First-principles data

## monoclinic (P21/c) HfO2 with Gd on 12.5% and Ti on 6.25% of cation sites and compensating vacancies on 3.12% of O sites, unstressed, disorder represented by a single Hf26Gd4Ti2O62 quasirandom cell
r2SCAN+rVV10 results
remark: not checked against measurements
tr(ε∞)/3: 4.59